Si(111), with one OH on each top Si atom, ordered monolayer of the aminosilane C12H29NSi (O-H* + R-SiMe2(NMe2) → O-SiMe2R* + HNMe2, R = octyl); r²SCAN+rVV10 on rev-vdW-DF2 geometries (remark: not checked against measurements; a small difference, which magnifies errors); ΔE_rxn per additional molecule for a coverage change from 2.23 to 2.61 nm⁻² (exothermic if negative): -1.4 eV
H2* → 2 H* on NH-precovered Ir(111) (7.8 NH/nm²), 1.03 nm² cell; r²SCAN+rVV10//rev-vdW-DF2 (remark: the same calculation in rev-vdW-DF2 missed its lab check on clean surfaces' barriers; the layer rearranges into a lower form than its reference; the layer has a lower arrangement that the search missed; the barrier may be too high, as the path starts above the reactants' lowest state; counts from the reactant's rearranged layer; the top may be too high, as its layer is in a higher form than the reactant's; the saddle is mainly another motion than the bond's breaking); ETS − EIS, with the adsorbed reactant as initial state: 0.63 eV
non-crystalline In–Ga–Zn oxide with [In]:[Ga]:[Zn] = 3:2:1, O atom (bonded to 3 In and 1 Zn; 3.91 Å from the defect) at an O vacancy holding two H (charge +2; as one H on metal and a hydroxyl; the missing O was bonded to 3 In and 1 Ga; nearest metals In at 2.1 Å, In at 2.2 Å, Ga at 2.4 Å, In at 2.4 Å and Ga at 3.7 Å); LAK on r²SCAN geometries (remark: such values missed their lab check; a learned potential made the glass); C_Q (e²qQ/h) of ¹⁷O: 2.48 MHz
Ru (No. 194), random substitution of ruthenium by magnesium, 6.2 per 100 lattice sites; r²SCAN on PBEsol geometries; electronic density of states at the Fermi energy, N(EF): 0.79 states/(eV atom)
reaction AlCpI2* → AlCpI* + I* on Al/Cu-terminated θ-CuAl2(101); optB88-vdW//rev-vdW-DF2 (remark: this method puts whole depositions too far uphill); surface reaction energy ΔE, each adsorbate in its own cell: 0.05 eV
monoclinic HfO2 (No. 14), complex formed by Mg on the Hf site and W on the Hf site, charge +1, spin 1/2, about C1 symmetry, nucleus: W with 7 O at 1.80 to 2.24 Å, part of the defect, 3.7 Å from the atom with the most spin; PBEsol on HSE06 geometries (remark: this charge is never the stable one); spin-up minus spin-down electron count in the atom's Voronoi cell: -0.002 electrons
alpha-quartz SiO2 (No. 154), complex formed by S on the O site and the O self-interstitial, charge -1, spin 1/2, about C1 symmetry, nucleus: O with 2 Si at 1.60 to 1.64 Å, 3.03 Å from the atom with the most spin; r²SCAN on HSE06 geometries (remark: this charge is never the stable one); CQ(¹⁷O): -5.55 MHz; spin-up minus spin-down electron count in the atom's Voronoi cell: 0.010 electrons
antipolar orthorhombic (Pbca) Hf0.5Zr0.5O2 with Ho on 18.8% of the cation sites and compensating vacancies on 4.69% of the O sites, stress-free, one quasi-random Hf13Zr13Ho6O61 cell; DFT (PBEsol) (remark: not checked against measurements; the polar phase is strongly distorted; a more distorted form of the stress-free polar phase is lower; the antipolar phase is strongly distorted; a more distorted form of the stress-free antipolar phase is lower); energy relative to the polar orthorhombic Pca2_1 phase: -17.1 meV per formula unit
unmodified TiN (100) surface, ordered monolayer of the phosphonic acid C6H2F5O3P (R-PO(OH)2 → RPO3H* + ½ H2, R = pentafluorophenyl), 3.74 molecules per nm², 2 per cell; rev-vdW-DF2 (remark: this kind of calculation missed its lab check); monolayer thickness d between the uppermost atoms of the uncoated substrate and of the molecules, neglecting H: 7.7 Å
OH-terminated m-ZrO2(-111) (4.5 bridging OH nm⁻²), C atom (bonded to 3 H and C) of intact adsorbed butanal, coverage 0.75 per nm²; PBEsol ΔSCF on r²SCAN+rVV10 geometries (remark: not checked against measurements; a bond of the surface opens); core-level C 1s binding-energy shift (relative to C bonded to 3 H and C in gaseous butanal): -0.87 eV
amorphous GaZnO_x (Ga/Zn = 5/1), O atom (bonded to 2 Ga and 1 Zn; 2.85 Å from the defect) at an O vacancy holding two H (charge 0; as two H on metals; the missing O was bonded to 3 Ga; nearest metals Ga at 1.7 Å, Ga at 1.9 Å, Ga at 2.0 Å, Ga at 3.2 Å and Zn at 3.2 Å); LAK on r²SCAN geometries (remark: such values missed their lab check; a learned potential made the glass; includes a lasting rearrangement of the glass; the sign means little, as η is near 1); C_Q (e²qQ/h) of ¹⁷O: -4.03 MHz
Mo(110) (clean), gain peak (mostly the C-C stretch of CH bonded to two C and Ru) in the infrared difference spectrum (after less before, reacting groups only, field normal to the surface, 20 cm-1 line width) of the step RuCp2 → Ru(C5H5)* + C5H5*, 1.1 nm² cell; r²SCAN+rVV10 (remark: not checked against measurements; the product may have lower forms); IR intensity gain per cell, expressed as a single line of equal peak height: 2.3 km/mol
wurtzite AlN, complex formed by Si on the Al site and the N self-interstitial, charge -1, spin 1/2, about C1 symmetry, nucleus: Al with 4 N at 1.89 to 1.91 Å, 2.69 Å from the atom with the most spin; HSE06 hybrid DFT (remark: this charge is never the stable one); ²⁷Al quadrupolar coupling constant: -1.46 MHz; asymmetry parameter of the electric-field-gradient (EFG) tensor: 0.73; spin-up minus spin-down electron count in the atom's Voronoi cell: 0.093 electrons; site-projected net spin of p character (PAW sphere): 0.011 electrons; d-orbital spin population in the atom's PAW sphere: 0.013 electrons
CH3NH2 adsorbed on Al-terminated NiAl(100); rev-vdW-DF2 (remark: this method missed its lab check); ΔE_ads (negative for stable adsorption): -1.48 eV; formation energy referenced to gas-phase CH4, NH3 and H2: -0.44 eV
In diffusion along the Σ11 symmetric tilt grain boundary of fcc Cu with boundary plane (113) and tilt axis [1-10]; r2SCAN meta-GGA (remark: this method missed its lab check); segregation energy relative to the most stable site in bulk Cu (negative = favourable): -0.38 eV
zircon-type ZrSiO4, La on the Zr site, with the pure elements as reservoirs; r²SCAN with HSE06 band edges (remark: not checked against measurements); defect formation energy with EF halfway between the VBM and CBM: 1.88 eV; favoured charge state with the Fermi energy at the middle of the band gap: -1 e